Simulation summary

crystal	symmetry	method	calculated least direct gap [eV]
TaAl2CaS6	P2/m, monoclinic	r2SCAN	0.27